{"compound": "half-monolayer (2×1) phase of O in triply coordinated sites on Mo(110)", "system": "reacted XeF2 (split into Xe (with no bond to the surface) and 2 × F (on Mo)), θ = 0.89 nm⁻²", "method": "r2SCAN on r2SCAN+rVV10 geometries", "remark": "other products may be lower", "work function with the adsorbate present [eV]": 5.25}
{"compound": "1 ML H(fcc)/Ru(0001)", "system": "reacted Br2 (split into 2 × Br (on Ru)), θ = 0.99 nm⁻²", "method": "r2SCAN on r2SCAN+rVV10 geometries", "remark": "other products may be lower", "work function with the adsorbate present [eV]": 5.39}